Simulation summary

r2SCAN gives Ba2Cu(AsO4)2 (C2/m) a stiffness matrix element C44 of 10.0 GPa, a stiffness matrix element C55 of 22.1 GPa, a stiffness matrix element C66 of 15.6 GPa, a stiffness matrix element C15 of 2.7 GPa, a stiffness matrix element C25 of 4.0 GPa and a stiffness matrix element C35 of -3.9 GPa.